DFT results

r2SCAN+rVV10 run on Ru(EtCp)2 adsorbed on hydroxylated monoclinic HfO2(001), with 7.6 bridging OH per nm², coverage 0.95 per nm², intact finished: E_def(surface) = 0.08 eV, adsorbate contribution to the deformation energy = 0.11 eV, interaction term of the adsorption energy, with adsorbate and surface in their deformed geometries = -1.22 eV, change in nonlocal dispersion energy on adsorption = -0.79 eV